Calculated properties

Pr$_{3}$Si$_{2}$O$_{7}$Cl$_{3}$ (P2$_{1}$), H at an interstitial site; the study of a defect (r2SCAN+rVV10, against HSE06's band edges); ΔH$_{f}$ of the defect at E$_{F}$ = E$_{VBM}$ + E$_{g}$/2 in its most favorable growth limit 1.12 eV
spinel Mg$_{2}$GeO$_{4}$, ion: Cu, by: interstitial, directions: 1; r2SCAN (on a learned potential's structures, which DFT didn't relax again where its forces were small, with any size correction from that potential's own relaxations); lowest energy barrier for long-range migration of interstitial Cu 0.21 eV
CsLi$_{2}$P (Pmmn); r²SCAN; E$_{f}$ -0.65 eV atom⁻¹
Cd$_{8}$Zn$_{23}$CrTe$_{32}$ (P$\bar{4}$2m); r2SCAN+rVV10 (remark: the magnetic order is undecided); highest magnetic moment on any atom 3.62 μB; saturation magnetic polarisation J$_{s}$ 0.02 T; energy of the lowest non-ferromagnetic order relative to the ferromagnetic state 0.0 meV per magnetic atom
Pr$_{3}$Si$_{2}$S$_{8}$Br (C2/c); r2SCAN+rVV10; E$_{f}$ -1.76 eV atom⁻¹
BaSrZrNbO$_{6}$ (F$\bar{4}$3m); r²SCAN; bulk elastic modulus 175 GPa
Ga$_{16}$Al$_{15}$BAs$_{32}$ (I$\bar{4}$2m); r2SCANh; calculated E$_{g}$ 1.96 eV
ZrGeSb (P4/nmm); RPA on RPBE's orbitals, for r2SCAN's lowest face; γ$_{RPA}$ 1.10 J/m2